* monoclinic CdCu2GeSeTe3 (Cm): r²SCAN e-ph coupling parameter for 0.05 doped holes per atom using the r²SCAN functional 0.151, logarithmic average phonon frequency ω_log at 0.05 holes per atom in r2SCAN 8.9 meV, r2SCAN-based critical temperature for superconductivity in anisotropic theory under p-type doping of 0.05 holes per atom 0.0 K, r2SCAN superconducting transition temperature at a doping of 0.05 holes per atom 0.0 K
* Cd6FeO8 (I4/mmm): r²SCAN (remark: the magnetic order is undecided) maximum magnetic moment on an individual atom 3.16 μB, saturation magnetization 0.00 T, energy of the lowest non-ferromagnetic order relative to the ferromagnetic state 0.0 meV per magnetic atom
* rhombohedral MgMnO6Ti2 (R3): r²SCAN phonon mean free path at 50% cumulative lattice thermal conductivity at 300 K (BTE, r2SCAN) 52.4 nm, four-phonon contribution to the total scattering rate of heat-carrying phonons at 300 K (BTE, r2SCAN) 4.8 %, bulk-normalised phonon thermal conductivity κph/κph,bulk at grain size d = 50 nm and T = 300 K (r2SCAN) 51.8 %
* tetragonal C2HfNb (I41/amd): r²SCAN incompressibility 280 GPa
* Sn5Se4 (P21/c): r2SCAN+rVV10 incompressibility 28 GPa
* MgCdZn2Te4 (I-42m): r²SCAN κL along the highest-κ direction at 300 K (r2SCAN, BTE) 6.64 W/(m·K), lattice thermal conductivity enhancement on isotopic purification at 300 K (r2SCAN) 2.4 %
* cubic thallium dodecahydro-closo-dodecaborate (Fm-3), (111) facet: r2SCAN+rVV10 surface energy σ 0.13 J m⁻²
* monoclinic Ag2BGaO4 (Pc): r2SCAN+rVV10 net magnetic moment μ 0.00 Bohr magnetons per atom